## BiSb₃STeSe₄ (space group Cm, No. 8)
r²SCAN+D3(BJ) results
remark: doubtful: it includes the strain energy of another functional's geometry
E$_{mix}$ (ref. BiSb$_{3}$STe$_{5}$ and BiSb$_{3}$SSe$_{5}$, both Cm): -2.934 meV atom⁻¹